First-principles data

Ba2CdH6 (#139), neutral vacant barium site, 45-atom cell, from the pure elements by DFT (LDA) (remark: doubtful: it includes the strain energy of another functional's geometry) => defect formation energy 5.44 eV
Cr2GaN (R3m), (11-20) surface, 4.2 Å film by DFT-PBEsol => surface energy σ 2.01 J m⁻²